linear response in r2SCAN run on In3Mg5K2 (I4/mmm) finished: dimensionless e-ph coupling constant = 0.28
linear response in PBEsol run on La4P2Br3 (P-3m1) finished: dimensionless e-ph coupling constant = 0.41
linear response in r2SCAN run on Ti4ScN5 (I4/m), spin-orbit: if heavy finished: dimensionless e-ph coupling constant = 0.70
linear response in r2SCAN run on Ru2ZrSc (Fm-3m) finished: dimensionless e-ph coupling constant = 0.14